Task: estimate the DFT-r2SCAN result for a (110) film of Ba2Pt3 (film thickness ~7 Å).
Answer: E_vac − E_F 2.9 eV